With HSE06 on r²SCAN geometries, we obtain for an O atom (bonded to 1 In, 1 Ga and 1 Zn; 2.56 Å from the defect) at an O vacancy holding one H (charge +1; as H on metal; the missing O was bonded to 1 Ga and 2 Zn; nearest metals Ga at 1.5 Å, Zn at 2.0 Å, Zn at 2.6 Å, Ga at 2.9 Å and Ga at 2.9 Å) in a-InGaZnO4 cooled at a rate of 3 × 10¹² K/s (remark: such values missed their lab check; a learned potential made the glass; includes a lasting rearrangement of the glass) an electric quadrupole coupling constant C_Q of the O-17 nucleus of 5.88 MHz.